KLi<sub>2</sub>AcCl<sub>6</sub> in R3, no. 146 by r²SCAN+rVV10 → conduction-band effective mass 0.72 m0
GeAsTe in Pnna, no. 52 by r²SCAN+rVV10 → conduction-band effective mass 0.57 m0
ZnCeFrTe3 in Cmcm, orthorhombic by r²SCAN+rVV10 → conduction-band effective mass 17.00 m0
K<sub>5</sub>LiO<sub>2</sub>S in P4/mmm, no. 123 by r²SCAN+rVV10 → conduction-band effective mass 0.53 m0
Zn<sub>2</sub>GeSe<sub>4</sub> in I-42m, no. 121 by r2SCAN → conduction-band effective mass 0.32 m0
Na<sub>6</sub>HgF<sub>8</sub> in Fm-3m, no. 225 by r2SCAN → conduction-band effective mass 0.83 m0
zinc-blende cobalt(II) oxide in F-43m, no. 216 by r²SCAN+U → conduction-band effective mass 0.39 m0
Sr3N2 in R-3c by r2SCAN → conduction-band effective mass 0.26 m0
Ba<sub>3</sub>SrTa<sub>2</sub>O<sub>9</sub> in P-3m1, no. 164 by r2SCAN → conduction-band effective mass 0.91 m0
Er<sub>2</sub>Si<sub>2</sub>O<sub>7</sub> (erbium disilicate) in P2<sub>1</sub>/c, no. 14 by r2SCAN → conduction-band effective mass 0.50 m0
LiVRuSi in F-43m, no. 216 by r2SCAN → conduction-band effective mass 0.60 m0
MgMnF<sub>4</sub> in Cm, no. 8 by r²SCAN+U → conduction-band effective mass 0.56 m0
C<sub>16</sub>H<sub>14</sub>O<sub>2</sub> in P2<sub>1</sub>, no. 4 by r²SCAN+rVV10 → conduction-band effective mass 8.20 m0
RbAg<sub>2</sub>PS<sub>4</sub> in I-42m, no. 121 by r²SCAN+rVV10 → conduction-band effective mass 0.27 m0
CsAg2InCl6 in R3 by r²SCAN+rVV10 → conduction-band effective mass 0.43 m0
Cs<sub>3</sub>LaNp<sub>2</sub>Se<sub>6</sub> in C2/m, no. 12 by r²SCAN+rVV10 → conduction-band effective mass 0.45 m0
Ca<sub>3</sub>Sb<sub>2</sub> (calcium antimonide) in P-3m1, no. 164 by r²SCAN+rVV10 → conduction-band effective mass 0.66 m0
C11H9AuCl3N in P-1 by r²SCAN+rVV10 → conduction-band effective mass 35.00 m0
RbKYb2P2 in P4mm by r²SCAN+rVV10 → conduction-band effective mass 0.74 m0
FrAl5S8 in C2/m by r2SCAN → conduction-band effective mass 0.63 m0
RbNiPaSe3 in Cmcm by r²SCAN+rVV10 → conduction-band effective mass 16.00 m0
Cs<sub>3</sub>Ge<sub>2</sub>Br<sub>5</sub>Cl<sub>2</sub> in I4/mmm, no. 139 by r²SCAN+rVV10 → conduction-band effective mass 0.24 m0
KPbAsCl6 in P312 by r²SCAN+rVV10 → conduction-band effective mass 0.92 m0
Rb<sub>2</sub>InGaBr<sub>6</sub> in Fm-3m, no. 225 by r²SCAN+rVV10 → conduction-band effective mass 0.25 m0
C<sub>14</sub>H<sub>8</sub>Br<sub>2</sub>O<sub>2</sub> in P2<sub>1</sub>2<sub>1</sub>2, no. 18 by r²SCAN+rVV10 → conduction-band effective mass 7.30 m0
Ca3Rh2Ge3O12 in Ia-3d by r2SCAN → conduction-band effective mass 6.50 m0
Ni<sub>5</sub>O<sub>6</sub> in C2/m, no. 12 by r²SCAN+U → conduction-band effective mass 1.40 m0
MnTi2GeO6 in R3 by r²SCAN+U → conduction-band effective mass 8.00 m0
RbLi3Te2 in C2/m by r²SCAN+rVV10 → conduction-band effective mass 1.60 m0
CsRbNaP in P-3m1, no. 164 by r²SCAN+rVV10 → conduction-band effective mass 0.21 m0
KYGe<sub>2</sub>O<sub>6</sub> in C2/c, no. 15 by r2SCAN → conduction-band effective mass 0.49 m0
C<sub>10</sub>H<sub>4</sub>Cl<sub>5</sub>NO<sub>2</sub>S in P-1, no. 2 by r²SCAN+rVV10 → conduction-band effective mass 12.00 m0